DFT results

According to PBEsol ΔSCF on r2SCAN+rVV10 geometries, a surface Hf atom (bonded to 7 O, and to F of the adsorbate; 4.4 Å below the adsorbate-free surface's top heavy atom; one of 2 alike) beside reacted ClF3 (split into ClF (with no bond to the surface) and 2 × F (on Hf)) on amorphous HfO$_{2}$ surface with OH at an areal density of 6.7 nm⁻² (coverage 0.84 per nm²) (remark: its lab check passed, but had no case like this; one small patch, and a learned potential made the glass; other products may be lower; less sure for a transition metal in a compound) has a Hf 4f7/2 binding energy shift relative to the substrate peak of 0.06 eV.